When SrAsH (space group P2₁/m, #11) is calculated with MGGAC, the me* is 0.43 m_0.
We ran DFT-r2SCAN on K₂Na₂PbO₄ (space group C2/m, #12) and found that its me* is 0.39 m_0.